Computed values

1. hexagonal BaPtO3 (space group P6_3mc, No. 186): mBJ computed minimum direct gap minus fundamental gap with the modified Becke–Johnson potential 0.03 eV
2. CaB2O4 (space group C2/c): mBJ computed minimum direct gap minus fundamental gap with the modified Becke–Johnson potential 0.14 eV
3. rhombohedral BaHgO2 (space group R-3m, No. 166): mBJ computed minimum direct gap minus fundamental gap with the modified Becke–Johnson potential 0.28 eV
4. trigonal MoTe2 (space group P31m, No. 157): mBJ computed minimum direct gap minus fundamental gap with the modified Becke–Johnson potential 0.21 eV
5. orthorhombic Cs3AuSn4 (space group Pmmn, No. 59): mBJ computed minimum direct gap minus fundamental gap with the modified Becke–Johnson potential 0.25 eV
6. monoclinic ordered Bi2Se1.5S1.5 (space group P2_1/m, No. 11): mBJ computed minimum direct gap minus fundamental gap with the modified Becke–Johnson potential 0.00 eV
7. cubic CsRb2Bi (space group Fm-3m, No. 225): mBJ computed minimum direct gap minus fundamental gap with the modified Becke–Johnson potential 0.12 eV
8. orthorhombic Cs2MgSn (space group Cmcm, No. 63): mBJ computed minimum direct gap minus fundamental gap with the modified Becke–Johnson potential 0.00 eV
9. rhombohedral LiY2CuSe4 (space group R3m, No. 160): mBJ computed minimum direct gap minus fundamental gap with the modified Becke–Johnson potential 0.67 eV
10. rhombohedral RbIrO2 (space group R-3m, No. 166): mBJ computed minimum direct gap minus fundamental gap with the modified Becke–Johnson potential 0.34 eV
11. L21 Fe2TiGe: mBJ computed minimum direct gap minus fundamental gap with the modified Becke–Johnson potential 0.05 eV
12. hexagonal KCuSe (space group P6_3/mmc, No. 194): mBJ computed minimum direct gap minus fundamental gap with the modified Becke–Johnson potential 0.00 eV
13. tetragonal CrSbO4 (space group I4_1md, No. 109): mBJ computed minimum direct gap minus fundamental gap with the modified Becke–Johnson potential 0.45 eV
14. orthorhombic CsPbBr3 (space group Pnma): mBJ computed minimum direct gap minus fundamental gap with the modified Becke–Johnson potential 0.07 eV
15. monoclinic ordered Rb0.5K0.5PO3 (space group C2, No. 5): mBJ computed minimum direct gap minus fundamental gap with the modified Becke–Johnson potential 0.08 eV
16. hexagonal Si (space group P6_122, No. 178): mBJ computed minimum direct gap minus fundamental gap with the modified Becke–Johnson potential 0.31 eV